Simulation summary

1. bare h-La2O3(0001), N atom (bonded to 2 C and Si, and to La of the surface) of intact adsorbed SiMe3(NMe2), adsorbed at a surface density of 0.83 × 10¹⁴ per cm²: HSE06 ΔSCF on r2SCAN+rVV10 geometries (remark: its lab check passed, but had no case like this; a little less sure, as it converged slowly) core-level N 1s binding energy (from the vacuum level of the adsorbate-free surface, calibrated to one measured line) 403.63 eV
2. hydroxylated monoclinic HfO2(-111), with 2.3 terminal OH and 2.3 bridging OH per nm², N atom (in C7H11NZr; bonded to 2 C and Zr, and to Hf of the surface) of the adsorbed product of the step O-H* + O-Zr(C5H5)(NMe2)2* → (O)2Zr(C5H5)(NMe2)* + HNMe2 (earlier: ZrCp(NMe2)3 binds at O-H and loses NMe2 as HNMe2), coverage 0.76 per nm²: HSE06 ΔSCF on r2SCAN+rVV10 geometries (remark: its lab check passed, but had no case like this; the product may have lower forms) core-level N 1s binding energy (from the vacuum level of the adsorbate-free surface, calibrated to one measured line) 403.10 eV
3. AlN(10-10), with one F on each top Al and one H on each top N, N atom (bonded to 2 C and Hf, and to Al of the surface) of intact adsorbed Hf(NMe2)4, coverage 1.08 per nm²: PBEsol ΔSCF on r2SCAN+rVV10 geometries (remark: its lab check passed, but had no case like this) core-level N 1s binding energy (from the vacuum level of the adsorbate-free surface, calibrated to one measured line) 404.15 eV, core-level N 1s binding-energy shift (relative to the substrate's own line) 0.65 eV
4. adsorbate-free Ir (111) facet, N atom (in C6H18N3Ti; bonded to 2 C and Ti, and to Ir of the surface; one of 2 alike) of the adsorbed product of the step Ti(NMe2)4 → Ti(NMe2)3* + NMe2*, adsorbed at a surface density of 0.98 × 10¹⁴ per cm²: r2SCAN ΔSCF on r2SCAN+rVV10 geometries (remark: its lab check passed, but had no case like this; the product may have lower forms) core-level N 1s binding energy (from the Fermi level, calibrated to one measured line) 398.58 eV
5. clean (10-10) surface of β-Si3N4, surface N atom (bonded to 3 Si; 2.0 Å below the adsorbate-free surface's top heavy atom; one of 2 alike) beside reacted SiCl4 (split into Cl2Si (on N) and 2 × Cl (on Si)), adsorbed at a surface density of 0.76 × 10¹⁴ per cm²: HSE06 ΔSCF on r2SCAN+rVV10 geometries (remark: its lab check passed, but had no case like this; other products may be lower) core-level N 1s binding energy (from the vacuum level of the adsorbate-free surface, calibrated to one measured line) 403.50 eV, core-level N 1s binding-energy shift (relative to the substrate's own line) -0.09 eV
6. clean monoclinic ZrO2(-111) surface, N atom (in C2H6N; bonded to 2 C, and to Zr of the surface; N-C 1.43 to 1.45 Å, N-surface Zr 2.13 Å) of the adsorbed product of the step Hf(NMe2)3* → Hf(NMe2)2* + NMe2* (earlier: Hf(NMe2)4 dissociates at its bond to NMe2), adsorbed at a surface density of 0.75 × 10¹⁴ per cm²: r2SCAN ΔSCF on r2SCAN+rVV10 geometries (remark: its lab check passed, but had no case like this; the product may have lower forms) core-level N 1s binding energy (from the vacuum level of the adsorbate-free surface, calibrated to one measured line) 402.64 eV
7. amorphous Ta2O5 layer between (001)-oriented TiN electrodes, N atom (bonded to 6 Ti at 2.11 to 2.13 Å; 4.2 Å into the electrode from the electrode's outer plane) in a stack: PBEsol ΔSCF on r2SCAN geometries (remark: atoms' shifts narrowly missed their lab check; one small model of the interface) core-level N 1s binding energy (from the Fermi level, calibrated to one measured line) 397.37 eV, core-level N 1s binding-energy shift (relative to the mean line inside the electrode) -0.02 eV, initial-state part of the N 1s shift (relative to the mean line inside the electrode) -0.02 eV, final-state (screening) part of the N 1s shift (relative to the mean line inside the electrode) 0.00 eV
8. clean (100) surface of TiN, N atom (in C3H8N; bonded to 2 C, and to Ti of the surface) of the adsorbed product of the step Zr(NEtMe)4 → Zr(NEtMe)3* + NEtMe*, adsorbed at a surface density of 0.86 × 10¹⁴ per cm²: PBEsol ΔSCF on r2SCAN+rVV10 geometries (remark: its lab check passed, but had no case like this; the product may have lower forms; the hole is probably overscreened in this small cell) core-level N 1s binding energy (from the Fermi level, calibrated to one measured line) 397.98 eV, core-level N 1s binding-energy shift (relative to the substrate's own line) 0.55 eV